First-principles data

- hexagonal titanium aluminum carbide 312 (0001)/orthorhombic gadolinium aluminate (110) interface: r2SCAN+rVV10 minimum distance across the interface d_min 1.98 Å, interfacial dipole shift 1.40 eV